t-phase HfO2 (space group P42/nmc) with 6.25 cation% Lu and 6.25 cation% Nb, stress-free, Hf28Lu2Nb2O64 SQS supercell, one configuration / r²SCAN+rVV10 / ECN(Lu) 7.4 / mean bond distance of Lu to its bonded neighbours 2.271 Å / ECN(Hf) 6.6 / mean bond distance of Hf to its bonded neighbours 2.134 Å / ECN(Nb) 4.5 / mean bond distance of Nb to its bonded neighbours 1.929 Å